Relaxed structures from a DFT study of these cases:
- H2 adsorbed on methylated amorphous SiO2 (a model of SiOCH), with 2.8 Si-CH3 and 1.4 OH per nm², carrying the product of O-H* + Mo(cht)(CO)3 → O-Mo(CO)3(cht·H)*
- the reaction Mo(CO)3(cht·H)* + H2 → Mo(CO)2(cht·H)(H2)* + CO on methylated amorphous SiO2 (a model of SiOCH), with 2.8 Si-CH3 and 1.4 OH per nm², carrying the product of O-H* + Mo(cht)(CO)3 → O-Mo(CO)3(cht·H)*
- the reaction Mo(CO)3(cht·H)* + H2 → MoH(CO)3* + cht·H2 on methylated amorphous SiO2 (a model of SiOCH), with 2.8 Si-CH3 and 1.4 OH per nm², carrying the product of O-H* + Mo(cht)(CO)3 → O-Mo(CO)3(cht·H)*
- the reaction Mo(CO)3(cht·H)* + H2 → MoH(CO)3(cht·H)* + H* (with that H on an atom that held the fragment) on methylated amorphous SiO2 (a model of SiOCH), with 2.8 Si-CH3 and 1.4 OH per nm², carrying the product of O-H* + Mo(cht)(CO)3 → O-Mo(CO)3(cht·H)*

They can include metastable forms and reference structures, such as a clean host or a free molecule. Learned potentials proposed many of the starting structures, and made any amorphous part.

A slab (C14H30MoO59Si29), relaxed in r2SCAN+rVV10 with the first 34 atoms held:
133
Lattice="12.0481 0 0 -0.1842 12.0409 0 0 0 30" pbc="T T F"
H 6.495 8.504 6
H 1.397 2.37 6.221
H 5.891 4.253 6.189
H 11.44 11.547 6.235
O 0.269 11.591 6.618
O 0.771 2.226 6.933
O 8.161 3.645 7.092
H 10.633 4.226 7.212
Si 6.606 3.958 7.436
Si 6.571 8.685 7.449
Si 0.771 0.764 7.654
O 7.192 10.182 7.744
H 2.94 4.14 7.884
Si 9.444 3.98 8.027
O 5.941 2.668 8.148
O 7.549 7.546 8.092
O 5.076 8.57 8.086
O 2.237 0.405 8.21
O 6.488 5.182 8.481
O 9.145 0.083 8.704
O 11.695 0.874 8.784
O 9.067 5.368 8.81
O 3.884 10.753 8.875
O 9.703 2.679 8.951
Si 7.654 6.183 8.968
Si 7.948 10.878 9.001
Si 3.326 0.06 9.346
Si 10.2 1.178 9.301
Si 4.285 9.267 9.312
O 8.806 9.659 9.647
O 2.968 8.441 9.835
O 6.863 11.426 10.101
O 5.329 9.28 10.562
O 2.308 11.819 10.685
Si 3.01 4.29 9.331
O 2.983 5.884 9.482
O 4.472 1.165 9.664
Si 5.369 2.516 9.671
O 4.384 3.748 9.989
O 1.8 3.567 10.133
O 7.301 6.463 10.515
Si 2.834 7.026 10.583
O 6.541 2.632 10.808
O 10.325 1.085 10.905
Si 9.197 9.482 11.214
O 1.388 6.82 11.296
O 11.726 3.253 11.541
O 10.676 10.023 11.484
O 4.125 7.031 11.582
Si 1.295 3.309 11.653
O 9.015 7.967 11.718
Si 7.09 11.471 11.715
Si 10.473 2.318 11.948
O 9.048 3.15 11.885
Si 7.672 7.09 11.949
Si 4.967 8.394 11.912
Si 7.582 2.415 12.039
Si 1.996 0.294 12.126
O 7.931 0.848 12.06
O 8.163 10.344 12.098
O 1.965 1.926 12.214
O 0.31 11.832 12.337
O 6.403 7.958 12.516
O 1.694 4.586 12.6
Si 1.155 6.121 12.75
O 5.855 11.281 12.742
Si 11.41 10.618 12.794
O 3.978 9.247 12.863
O 8.002 5.963 13.032
O 0.262 9.372 13.31
O 2.721 11.614 13.265
O 10.785 1.818 13.436
O 11.708 6.103 13.389
O 7.065 2.765 13.535
O 1.93 7.175 13.736
H 9.226 3.893 13.781
Si 3.358 10.277 13.946
O 10.375 11.252 13.874
Si 1.133 8.477 14.341
Si 5.957 11.264 14.406
Si 10.355 0.715 14.566
Si 8.496 5.794 14.575
H 7.101 9.139 14.605
O 9.165 4.304 14.654
O 8.78 1.039 14.825
H 8.268 10.44 14.821
O 6.228 0.736 14.942
Si 7.385 1.876 14.906
O 9.705 6.84 14.944
O 2.271 9.492 14.881
O 4.519 10.731 14.946
Si 11.291 6.485 14.954
C 7.251 10.127 15.043
O 2.123 3.11 15.095
H 6.215 5.531 15.424
O 0.072 7.852 15.393
H 1.237 12.028 15.364
C 1.619 2.303 15.732
C 7.095 6.101 15.722
H 6.834 7.161 15.69
H 11.401 4.19 15.845
O 11.203 0.787 15.882
H 1.353 11.455 15.901
H 7.122 10.045 16.125
C 11.763 5.171 16.151
H 0.801 5.139 16.257
H 10.754 10.541 16.33
C 7.197 2.812 16.475
H 6.304 3.437 16.451
H 8.059 3.433 16.703
H 7.341 5.851 16.755
Mo 0.909 0.937 17.017
H 11.346 5.399 17.136
H 7.057 2.084 17.278
H 10.976 9.146 17.347
C 10.821 10.228 17.374
H 8.202 0.075 17.701
H 8.728 9.876 17.661
C 2.684 0.53 17.76
C 9.039 11.945 18.026
C 9.497 10.523 18.086
C -0.035 10.82 18.073
O 3.724 0.283 18.193
C 1.289 2.475 18.176
H 0.825 10.16 18.159
H 9.487 1.956 18.311
C 9.95 0.977 18.375
O 1.605 3.385 18.812
C 11.296 0.963 18.891
C -0.055 11.884 18.966
H 9.602 10.227 19.138
H 11.509 1.76 19.596
H 0.763 11.961 19.673

A slab (C14H30MoO59Si29), relaxed in r2SCAN+rVV10 with the first 34 atoms held:
133
Lattice="12.0481 0 0 -0.1842 12.0409 0 0 0 30" pbc="T T F"
H 6.495 8.504 6
H 1.397 2.37 6.221
H 5.891 4.253 6.189
H 11.44 11.547 6.235
O 0.269 11.591 6.618
O 0.771 2.226 6.933
O 8.161 3.645 7.092
H 10.633 4.226 7.212
Si 6.606 3.958 7.436
Si 6.571 8.685 7.449
Si 0.771 0.764 7.654
O 7.192 10.182 7.744
H 2.94 4.14 7.884
Si 9.444 3.98 8.027
O 5.941 2.668 8.148
O 7.549 7.546 8.092
O 5.076 8.57 8.086
O 2.237 0.405 8.21
O 6.488 5.182 8.481
O 9.145 0.083 8.704
O 11.695 0.874 8.784
O 9.067 5.368 8.81
O 3.884 10.753 8.875
O 9.703 2.679 8.951
Si 7.654 6.183 8.968
Si 7.948 10.878 9.001
Si 3.326 0.06 9.346
Si 10.2 1.178 9.301
Si 4.285 9.267 9.312
O 8.806 9.659 9.647
O 2.968 8.441 9.835
O 6.863 11.426 10.101
O 5.329 9.28 10.562
O 2.308 11.819 10.685
Si 3.023 4.298 9.33
O 3.045 5.894 9.452
O 4.476 1.159 9.661
Si 5.371 2.509 9.67
O 4.385 3.736 9.994
O 1.8 3.622 10.155
O 7.303 6.464 10.515
Si 2.859 7.018 10.565
O 6.543 2.614 10.807
O 10.316 1.081 10.906
O 1.406 6.782 11.246
Si 9.2 9.478 11.211
O 11.726 3.241 11.541
O 10.674 10.04 11.466
O 4.133 7.031 11.583
Si 1.294 3.32 11.667
O 9.021 7.963 11.721
Si 7.09 11.459 11.714
Si 10.467 2.316 11.948
O 9.042 3.144 11.877
Si 4.969 8.399 11.916
Si 7.581 2.403 12.04
Si 7.675 7.087 11.951
Si 1.998 0.307 12.127
O 7.926 0.834 12.084
O 8.163 10.334 12.095
O 1.985 1.941 12.206
O 0.297 11.874 12.319
O 6.407 7.96 12.518
O 1.657 4.586 12.647
Si 1.133 6.135 12.711
O 5.853 11.247 12.734
Si 11.407 10.651 12.769
O 3.973 9.246 12.865
O 7.996 5.951 13.031
O 11.657 6.177 13.276
O 0.281 9.415 13.264
O 2.719 11.616 13.261
O 10.757 1.831 13.447
O 7.066 2.758 13.536
O 1.901 7.19 13.7
H 9.216 3.859 13.795
O 10.35 11.264 13.844
Si 3.348 10.282 13.945
Si 1.118 8.504 14.302
Si 5.964 11.229 14.395
Si 10.35 0.711 14.564
Si 8.484 5.768 14.575
O 9.153 4.278 14.664
H 7.105 9.104 14.665
H 8.278 10.412 14.743
O 6.241 0.704 14.915
O 8.793 1.071 14.902
Si 7.368 1.871 14.912
Si 11.283 6.508 14.863
O 9.693 6.812 14.942
O 2.26 9.495 14.875
O 4.522 10.715 14.946
C 7.274 10.115 15.039
O 0.025 7.884 15.323
O 2.104 2.52 15.525
H 6.225 5.453 15.466
H 11.529 4.195 15.615
H 6.774 7.121 15.633
C 7.082 6.077 15.721
O 11.274 0.717 15.836
H 0.956 5.145 15.882
C 11.912 5.161 15.935
H 7.212 10.095 16.13
H 11.815 10.617 16.123
C 1.343 2.159 16.295
H 6.032 3.198 16.434
C 7.049 2.802 16.458
H 7.747 3.606 16.653
H 7.351 5.895 16.762
H 4.447 0.738 16.917
H 11.633 5.325 16.977
H 1.996 11.168 16.961
H 0.381 9.355 17.156
C 0 10.381 17.165
H 7.1 2.09 17.286
H 9.951 10.068 17.344
H 4.264 1.09 17.547
Mo 0.024 1.42 17.646
C 1.113 11.266 17.587
C 10.611 2.762 17.682
O 9.798 3.549 17.884
C 10.76 10.437 17.976
H 9.289 12.009 18.447
C 10.343 11.769 18.556
C 0.789 2.911 18.681
H 10.833 9.739 18.818
C 1.327 11.96 18.759
H 2.525 0.269 18.926
O 1.194 3.847 19.22
C 11.188 0.396 19.571
C 0.556 0.474 19.671
H 10.629 1.065 20.219
H 0.963 1.03 20.506

A slab (C14H28MoO59Si29), relaxed in r2SCAN+rVV10 with the first 34 atoms held:
131
Lattice="12.0481 0 0 -0.1842 12.0409 0 0 0 30" pbc="T T F"
H 6.495 8.504 6
H 1.397 2.37 6.221
H 5.891 4.253 6.189
H 11.44 11.547 6.236
O 0.269 11.59 6.618
O 0.771 2.226 6.933
O 8.161 3.645 7.092
H 10.634 4.226 7.212
Si 6.606 3.958 7.436
Si 6.571 8.685 7.449
Si 0.771 0.764 7.654
O 7.192 10.182 7.744
H 2.94 4.14 7.884
Si 9.444 3.98 8.027
O 5.941 2.668 8.148
O 7.549 7.546 8.092
O 5.076 8.57 8.086
O 2.237 0.405 8.21
O 6.488 5.182 8.481
O 9.145 0.083 8.704
O 11.695 0.874 8.784
O 9.067 5.368 8.81
O 3.884 10.753 8.875
O 9.703 2.679 8.951
Si 7.654 6.183 8.968
Si 7.948 10.878 9
Si 3.326 0.06 9.346
Si 10.2 1.178 9.301
Si 4.285 9.267 9.312
O 8.806 9.659 9.647
O 2.968 8.441 9.835
O 6.863 11.426 10.101
O 5.329 9.28 10.562
O 2.308 11.819 10.685
Si 3.02 4.296 9.33
O 3.037 5.893 9.457
O 4.476 1.16 9.662
Si 5.371 2.51 9.673
O 4.384 3.738 9.994
O 1.799 3.614 10.154
O 7.306 6.461 10.517
Si 2.857 7.019 10.568
O 6.538 2.62 10.817
O 10.32 1.081 10.904
Si 9.2 9.477 11.211
O 1.407 6.785 11.257
O 11.724 3.246 11.545
O 10.68 10.025 11.456
O 4.132 7.033 11.585
Si 1.293 3.317 11.667
O 9.019 7.964 11.722
Si 7.091 11.462 11.715
Si 10.467 2.315 11.944
O 9.042 3.147 11.88
Si 4.967 8.401 11.917
Si 7.582 2.404 12.046
Si 7.674 7.087 11.953
Si 1.998 0.303 12.127
O 7.934 0.838 12.069
O 8.166 10.338 12.096
O 1.976 1.936 12.21
O 0.302 11.856 12.313
O 6.405 7.959 12.517
O 1.666 4.581 12.646
Si 1.145 6.13 12.72
O 5.857 11.267 12.743
Si 11.423 10.624 12.759
O 3.974 9.251 12.869
O 7.999 5.961 13.041
O 0.298 9.384 13.243
O 11.671 6.168 13.292
O 2.718 11.619 13.262
O 10.759 1.808 13.433
O 7.082 2.745 13.552
O 1.918 7.178 13.713
H 9.219 3.869 13.764
O 10.372 11.228 13.842
Si 3.347 10.286 13.951
Si 1.131 8.495 14.303
Si 5.959 11.238 14.406
Si 10.352 0.677 14.535
O 9.187 4.283 14.637
Si 8.502 5.766 14.579
H 7.07 9.1 14.587
H 8.263 10.377 14.786
O 6.241 0.708 14.947
O 8.791 1 14.858
Si 7.397 1.847 14.919
Si 11.3 6.498 14.877
O 2.257 9.501 14.881
O 4.517 10.722 14.95
O 9.71 6.81 14.957
C 7.245 10.082 15.028
O 0.042 7.881 15.332
H 6.241 5.449 15.459
O 2.295 2.526 15.701
H 11.506 4.19 15.67
C 7.108 6.047 15.74
H 6.818 7.099 15.703
O 11.267 0.738 15.814
H 0.965 5.106 15.878
C 11.924 5.154 15.959
H 7.14 9.99 16.113
C 1.481 2.053 16.347
C 7.229 2.762 16.501
H 6.291 3.318 16.539
H 8.056 3.436 16.702
H 10.267 9.115 16.719
H 7.378 5.811 16.771
H 11.674 5.346 17.004
H 8.919 11.006 17.148
H 0.756 11.282 17.05
H 7.192 2.011 17.294
C 10.616 9.837 17.449
H 0.408 8.792 17.519
Mo 0.087 1.241 17.59
C 9.848 10.909 17.698
C 10.981 2.752 17.991
C -0.094 9.591 18.063
C 0.815 10.841 18.078
H 1.867 10.565 18.168
O 10.25 3.581 18.32
C 10.092 11.976 18.646
C 1.216 2.287 18.83
H 9.398 0.524 18.893
H 11.843 9.254 19.101
C 0.476 11.832 19.163
C 11.368 0.121 19.497
O 1.872 2.95 19.508
H 1.229 11.995 19.925
H 11.228 0.763 20.36

A slab (C7H20MoO59Si29), relaxed in r2SCAN+rVV10 with the first 34 atoms held:
116
Lattice="12.0481 0 0 -0.1842 12.0409 0 0 0 30" pbc="T T F"
H 6.495 8.504 6
H 1.397 2.37 6.221
H 5.891 4.253 6.189
H 11.44 11.547 6.236
O 0.269 11.59 6.618
O 0.771 2.226 6.933
O 8.161 3.645 7.092
H 10.634 4.226 7.212
Si 6.606 3.958 7.436
Si 6.571 8.685 7.449
Si 0.771 0.764 7.654
O 7.192 10.182 7.744
H 2.94 4.14 7.884
Si 9.444 3.98 8.027
O 5.941 2.668 8.148
O 7.549 7.546 8.092
O 5.076 8.57 8.086
O 2.237 0.405 8.21
O 6.488 5.182 8.481
O 9.145 0.083 8.704
O 11.695 0.874 8.784
O 9.067 5.368 8.81
O 3.884 10.753 8.875
O 9.703 2.679 8.951
Si 7.654 6.183 8.968
Si 7.948 10.878 9
Si 3.326 0.06 9.346
Si 10.2 1.178 9.301
Si 4.285 9.267 9.312
O 8.806 9.659 9.647
O 2.968 8.441 9.835
O 6.863 11.426 10.101
O 5.329 9.28 10.562
O 2.308 11.819 10.685
Si 3.021 4.3 9.331
O 3.021 5.895 9.468
O 4.472 1.164 9.662
Si 5.37 2.512 9.673
O 4.387 3.745 9.99
O 1.806 3.605 10.154
O 7.306 6.464 10.516
Si 2.853 7.024 10.581
O 6.531 2.617 10.822
O 10.327 1.086 10.902
Si 9.204 9.477 11.21
O 1.411 6.787 11.288
O 11.724 3.265 11.533
O 10.685 10.024 11.465
O 4.135 7.036 11.587
Si 1.294 3.322 11.665
O 9.021 7.964 11.718
Si 7.096 11.464 11.716
Si 10.463 2.338 11.919
O 9.036 3.157 11.859
Si 4.97 8.404 11.92
Si 7.581 2.405 12.046
Si 7.675 7.09 11.953
Si 2.003 0.297 12.129
O 7.944 0.841 12.066
O 8.178 10.346 12.094
O 1.961 1.933 12.216
O 0.314 11.835 12.337
O 6.41 7.966 12.516
O 1.676 4.574 12.654
O 5.868 11.267 12.746
Si 1.155 6.127 12.754
Si 11.431 10.602 12.774
O 3.975 9.256 12.866
O 8.001 5.962 13.036
O 11.692 6.142 13.349
O 0.275 9.355 13.278
O 2.734 11.63 13.266
O 10.758 1.821 13.405
O 7.101 2.745 13.557
H 9.205 3.886 13.741
O 1.929 7.176 13.742
O 10.388 11.232 13.861
Si 3.356 10.288 13.956
Si 1.133 8.485 14.345
Si 5.974 11.239 14.413
Si 10.345 0.692 14.493
O 9.186 4.285 14.621
Si 8.498 5.77 14.578
H 7.06 9.094 14.686
H 8.276 10.363 14.733
O 6.261 0.713 14.943
O 8.813 1.008 14.877
Si 7.406 1.856 14.934
Si 11.295 6.493 14.93
O 2.257 9.514 14.876
O 4.529 10.729 14.946
H 1.693 2.05 14.974
O 9.704 6.812 14.96
C 7.268 10.102 15.045
H 6.235 5.429 15.44
O 0.055 7.864 15.379
H 11.423 4.178 15.718
C 7.094 6.036 15.728
H 6.793 7.085 15.691
O 11.325 0.844 15.763
O 3.846 2.659 15.903
H 0.891 5.065 16.015
C 11.847 5.131 16.037
C 2.823 2.162 16.101
H 7.226 10.094 16.137
Mo 1.041 1.359 16.383
C 7.27 2.765 16.517
H 6.36 3.362 16.559
H 8.131 3.396 16.717
H 7.355 5.804 16.761
C 2.29 0.051 17.123
H 11.553 5.316 17.072
H 7.2 2.008 17.303
O 2.805 11.291 17.557
C 1.247 2.636 17.831
O 1.312 3.416 18.676

A molecule (C7H10), relaxed in r2SCAN+rVV10:
17
C7H10
H -0.052 -0.442 -1.756
C -1.491 -0.322 -0.167
C -0.339 -1.032 -0.882
C 0.892 -1.29 -0.023
C 1.603 -0.093 0.516
C 1.168 1.171 0.64
C -0.135 1.753 0.364
C -1.286 1.143 0.046
H -2.409 -0.463 -0.744
H -1.675 -0.812 0.799
H -0.697 -1.995 -1.256
H 0.63 -1.954 0.812
H 2.624 -0.285 0.838
H 1.891 1.881 1.034
H -0.174 2.832 0.477
H -2.161 1.773 -0.08
H 1.612 -1.866 -0.616

A slab (C7H20MoO59Si29), relaxed in r2SCAN+rVV10 with the first 34 atoms held:
116
Lattice="12.0481 0 0 -0.1842 12.0409 0 0 0 30" pbc="T T F"
H 6.495 8.504 6
H 1.397 2.37 6.221
H 5.891 4.253 6.189
H 11.44 11.547 6.236
O 0.269 11.59 6.618
O 0.771 2.226 6.933
O 8.161 3.645 7.092
H 10.634 4.226 7.212
Si 6.606 3.958 7.436
Si 6.571 8.685 7.449
Si 0.771 0.764 7.654
O 7.192 10.182 7.744
H 2.94 4.14 7.884
Si 9.444 3.98 8.027
O 5.941 2.668 8.148
O 7.549 7.546 8.092
O 5.076 8.57 8.086
O 2.237 0.405 8.21
O 6.488 5.182 8.481
O 9.145 0.083 8.704
O 11.695 0.874 8.784
O 9.067 5.368 8.81
O 3.884 10.753 8.875
O 9.703 2.679 8.951
Si 7.654 6.183 8.968
Si 7.948 10.878 9
Si 3.326 0.06 9.346
Si 10.2 1.178 9.301
Si 4.285 9.267 9.312
O 8.806 9.659 9.647
O 2.968 8.441 9.835
O 6.863 11.426 10.101
O 5.329 9.28 10.562
O 2.308 11.819 10.685
Si 3.02 4.299 9.331
O 3.016 5.894 9.468
O 4.472 1.164 9.661
Si 5.368 2.513 9.672
O 4.388 3.746 9.99
O 1.808 3.602 10.155
O 7.306 6.462 10.516
Si 2.851 7.024 10.581
O 6.532 2.617 10.819
O 10.325 1.087 10.902
Si 9.202 9.478 11.211
O 1.408 6.79 11.288
O 11.723 3.269 11.529
O 10.681 10.026 11.474
O 4.134 7.034 11.586
Si 1.294 3.32 11.666
O 9.02 7.965 11.718
Si 7.094 11.464 11.715
Si 10.463 2.342 11.915
O 9.035 3.158 11.858
Si 4.968 8.403 11.919
Si 7.579 2.406 12.043
Si 7.674 7.09 11.952
Si 2.002 0.296 12.13
O 7.941 0.841 12.069
O 8.176 10.347 12.096
O 1.954 1.93 12.218
O 0.313 11.832 12.334
O 6.409 7.964 12.516
O 1.673 4.575 12.652
O 5.864 11.265 12.743
Si 1.152 6.126 12.752
Si 11.431 10.603 12.78
O 3.975 9.252 12.867
O 8.003 5.962 13.035
O 11.689 6.141 13.349
O 0.269 9.353 13.286
O 2.73 11.623 13.264
O 10.759 1.826 13.402
O 7.096 2.748 13.553
H 9.204 3.883 13.749
O 1.926 7.173 13.744
O 10.396 11.24 13.874
Si 3.354 10.285 13.957
Si 1.132 8.482 14.348
Si 5.971 11.235 14.41
Si 10.343 0.702 14.491
O 9.178 4.283 14.628
Si 8.496 5.77 14.578
H 7.073 9.095 14.671
H 8.277 10.374 14.743
O 6.263 0.708 14.939
O 8.813 1.023 14.879
Si 7.399 1.858 14.927
Si 11.294 6.491 14.929
O 2.259 9.507 14.878
O 4.528 10.725 14.946
O 9.703 6.809 14.964
C 7.268 10.101 15.042
O 3.464 2.288 15.217
H 6.229 5.438 15.429
O 0.056 7.857 15.384
H 11.438 4.168 15.696
C 7.089 6.042 15.723
H 6.79 7.092 15.683
O 11.316 0.878 15.767
C 2.531 1.916 15.781
H 0.893 5.07 16.014
C 11.849 5.122 16.031
H 7.214 10.083 16.134
C 7.233 2.768 16.508
H 6.3 3.33 16.544
Mo 0.915 1.32 16.675
H 8.065 3.436 16.709
H 7.342 5.81 16.758
H 1.547 2.84 17.045
H 11.541 5.294 17.064
C 1.997 11.991 17.222
H 7.191 2.014 17.298
O 2.736 11.179 17.565
C 1.371 1.815 18.507
O 1.577 2.109 19.602

A slab (C14H30MoO59Si29), relaxed in r2SCAN+rVV10 with the first 34 atoms held:
133
Lattice="12.0481 0 0 -0.1842 12.0409 0 0 0 30" pbc="T T F"
H 6.495 8.504 6
H 1.397 2.37 6.221
H 5.891 4.253 6.189
H 11.44 11.547 6.235
O 0.269 11.591 6.618
O 0.771 2.226 6.933
O 8.161 3.645 7.092
H 10.633 4.226 7.212
Si 6.606 3.958 7.436
Si 6.571 8.685 7.449
Si 0.771 0.764 7.654
O 7.192 10.182 7.744
H 2.94 4.14 7.884
Si 9.444 3.98 8.027
O 5.941 2.668 8.148
O 7.549 7.546 8.092
O 5.076 8.57 8.086
O 2.237 0.405 8.21
O 6.488 5.182 8.481
O 9.145 0.083 8.704
O 11.695 0.874 8.784
O 9.067 5.368 8.81
O 3.884 10.753 8.875
O 9.703 2.679 8.951
Si 7.654 6.183 8.968
Si 7.948 10.878 9.001
Si 3.326 0.06 9.346
Si 10.2 1.178 9.301
Si 4.285 9.267 9.312
O 8.806 9.659 9.647
O 2.968 8.441 9.835
O 6.863 11.426 10.101
O 5.329 9.28 10.562
O 2.308 11.819 10.685
Si 3.012 4.295 9.329
O 2.995 5.889 9.47
O 4.47 1.165 9.662
Si 5.365 2.516 9.669
O 4.383 3.748 9.988
O 1.8 3.584 10.139
O 7.308 6.458 10.517
Si 2.838 7.024 10.578
O 6.536 2.626 10.803
O 10.322 1.089 10.905
Si 9.19 9.49 11.221
O 1.392 6.806 11.285
O 11.72 3.26 11.527
O 10.655 10.054 11.521
O 4.127 7.026 11.578
Si 1.289 3.314 11.655
O 9.017 7.971 11.719
Si 7.083 11.475 11.714
Si 10.461 2.334 11.934
O 9.035 3.159 11.87
Si 4.969 8.39 11.91
Si 7.575 2.415 12.035
Si 7.679 7.086 11.951
Si 1.997 0.295 12.125
O 7.932 0.849 12.064
O 8.147 10.343 12.102
O 1.96 1.928 12.207
O 0.309 11.839 12.349
O 6.404 7.949 12.513
O 1.678 4.582 12.619
Si 1.146 6.123 12.744
O 5.844 11.289 12.735
Si 11.401 10.641 12.829
O 3.979 9.242 12.86
O 8.018 5.964 13.038
O 0.241 9.384 13.338
O 2.723 11.611 13.262
O 10.764 1.846 13.426
O 11.693 6.122 13.369
O 7.046 2.764 13.527
O 1.918 7.179 13.728
H 9.221 3.88 13.81
Si 3.358 10.271 13.944
O 10.406 11.296 13.939
Si 1.123 8.475 14.349
Si 5.957 11.254 14.4
H 7.143 9.151 14.478
Si 10.348 0.773 14.583
Si 8.488 5.789 14.588
O 9.125 4.284 14.682
O 8.773 1.077 14.849
H 8.27 10.453 14.843
O 6.231 0.724 14.942
Si 7.361 1.889 14.907
Si 11.299 6.471 14.949
O 2.271 9.487 14.878
O 4.521 10.722 14.941
O 9.712 6.812 14.969
C 7.253 10.101 15.004
O 2.335 2.901 15.11
H 1.056 11.988 15.154
H 6.189 5.582 15.405
O 0.069 7.84 15.404
H 1.001 11.334 15.606
C 1.775 2.1 15.707
H 11.446 4.144 15.743
C 7.081 6.127 15.717
H 6.85 7.193 15.685
O 11.196 0.978 15.894
H 0.861 5.076 16.13
C 11.819 5.113 16.078
H 7.094 9.918 16.069
H 6.257 3.491 16.391
C 7.12 2.829 16.466
H 7.99 3.412 16.758
H 7.306 5.867 16.752
H 9.982 10.026 16.837
Mo 0.922 0.753 16.926
H 11.446 5.294 17.089
H 6.897 2.1 17.248
H 8.118 11.431 17.285
H 10.195 2.144 17.449
C 10.101 10.847 17.539
C 2.309 11.747 17.495
C 9.049 11.639 17.8
O 3.196 11.108 17.855
C 2.019 1.897 18.081
H -0.079 10.038 18.223
C 11.392 10.958 18.174
C 10.281 1.822 18.488
O 2.695 2.583 18.715
C 9.23 0.736 18.768
H 8.241 1.193 18.791
C 11.681 1.35 18.824
C 11.859 12.012 18.958
H 10.068 2.692 19.117
H 0.131 1.986 19.547
H 0.653 11.793 19.606
H 9.416 0.341 19.777

A slab (C14H30MoO59Si29), relaxed in r2SCAN+rVV10 with the first 34 atoms held:
133
Lattice="12.0481 0 0 -0.1842 12.0409 0 0 0 30" pbc="T T F"
H 6.495 8.504 6
H 1.397 2.37 6.221
H 5.891 4.253 6.189
H 11.44 11.547 6.235
O 0.269 11.591 6.618
O 0.771 2.226 6.933
O 8.161 3.645 7.092
H 10.633 4.226 7.212
Si 6.606 3.958 7.436
Si 6.571 8.685 7.449
Si 0.771 0.764 7.654
O 7.192 10.182 7.744
H 2.94 4.14 7.884
Si 9.444 3.98 8.027
O 5.941 2.668 8.148
O 7.549 7.546 8.092
O 5.076 8.57 8.086
O 2.237 0.405 8.21
O 6.488 5.182 8.481
O 9.145 0.083 8.704
O 11.695 0.874 8.784
O 9.067 5.368 8.81
O 3.884 10.753 8.875
O 9.703 2.679 8.951
Si 7.654 6.183 8.968
Si 7.948 10.878 9.001
Si 3.326 0.06 9.346
Si 10.2 1.178 9.301
Si 4.285 9.267 9.312
O 8.806 9.659 9.647
O 2.968 8.441 9.835
O 6.863 11.426 10.101
O 5.329 9.28 10.562
O 2.308 11.819 10.685
Si 3.022 4.298 9.329
O 3.047 5.894 9.45
O 4.476 1.159 9.661
Si 5.37 2.509 9.67
O 4.384 3.735 9.995
O 1.799 3.622 10.154
O 7.306 6.463 10.517
Si 2.86 7.017 10.563
O 6.544 2.616 10.804
O 10.316 1.082 10.906
O 1.406 6.781 11.242
Si 9.2 9.48 11.212
O 11.726 3.241 11.542
O 10.674 10.042 11.467
O 4.133 7.03 11.582
Si 1.294 3.32 11.667
O 9.021 7.965 11.722
Si 7.089 11.459 11.714
Si 10.467 2.316 11.948
O 9.041 3.144 11.878
Si 4.969 8.398 11.916
Si 7.579 2.405 12.038
Si 7.677 7.087 11.953
Si 1.998 0.306 12.127
O 7.923 0.836 12.083
O 8.163 10.336 12.096
O 1.984 1.941 12.206
O 0.298 11.872 12.321
O 6.407 7.958 12.518
O 1.658 4.587 12.646
Si 1.134 6.136 12.707
O 5.851 11.246 12.733
Si 11.405 10.652 12.772
O 3.972 9.245 12.865
O 8.002 5.955 13.035
O 11.658 6.179 13.271
O 0.273 9.413 13.272
O 2.72 11.616 13.26
O 10.756 1.832 13.447
O 7.059 2.763 13.532
O 1.903 7.192 13.694
H 9.214 3.855 13.79
O 10.348 11.266 13.846
Si 3.347 10.281 13.945
Si 1.118 8.502 14.304
Si 5.96 11.232 14.394
Si 10.34 0.714 14.564
Si 8.49 5.762 14.579
O 9.154 4.27 14.661
H 7.102 9.11 14.668
H 8.276 10.417 14.751
O 6.229 0.709 14.909
O 8.78 1.069 14.89
Si 7.359 1.874 14.906
Si 11.293 6.497 14.863
O 2.258 9.496 14.875
O 4.521 10.713 14.946
O 9.703 6.798 14.954
C 7.271 10.121 15.042
O 0.034 7.873 15.328
H 6.228 5.455 15.465
O 2.132 2.444 15.567
H 11.551 4.179 15.601
H 6.788 7.119 15.644
C 7.088 6.072 15.724
O 11.25 0.724 15.845
H 0.985 5.128 15.833
C 11.942 5.144 15.916
H 7.203 10.1 16.133
H 11.62 10.579 16.163
C 1.355 2.101 16.328
H 6.032 3.196 16.445
C 7.049 2.798 16.458
H 7.749 3.599 16.655
H 7.355 5.881 16.765
H 4.439 0.699 16.959
H 11.691 5.304 16.965
H 1.823 11.008 16.979
H 0.097 9.298 17.215
C 11.834 10.347 17.21
H 7.104 2.08 17.281
H 9.717 10.198 17.378
H 4.342 1.003 17.632
C 0.956 11.165 17.615
Mo -0.006 1.404 17.663
C 10.625 2.79 17.669
O 9.823 3.593 17.852
C 10.549 10.503 18.014
H 9.375 0.124 18.499
C 10.23 11.864 18.591
C 0.8 2.868 18.706
C 1.224 11.863 18.772
H 2.442 0.115 18.923
H 10.562 9.803 18.857
O 1.232 3.789 19.249
C 11.125 0.448 19.601
C 0.497 0.441 19.687
H 10.616 1.15 20.254
H 0.944 0.978 20.515
